Simulation summary

At the r2SCAN on HSE06 geometries level, F in an interstitial position in ZnGaInO4 in P2/m, monoclinic (Ga and Zn ordered in rows, charge 0, spin 1/2, about Cs symmetry, nucleus: In with 6 O at 2.16 to 2.25 Å, 5.15 Å from the atom with the most spin) shows a NQCC of ¹¹⁵In of 197 MHz and a spin-up minus spin-down electron count in the atom's Voronoi cell of -0.001 electrons.
At the PBEsol on HSE06 geometries level, Cr on In's site in bixbyite In2O3 in Ia-3 (charge 0, spin 3/2, on the In site with 6 O at a mean 2.18 Å, about S6 symmetry, nucleus: In with 6 O at 2.13 to 2.23 Å, 3.31 Å from the atom with the most spin, mean of 6 alike) shows a NQCC of ¹¹⁵In of 120 MHz and a spin-up minus spin-down electron count in the atom's Voronoi cell of 0.010 electrons.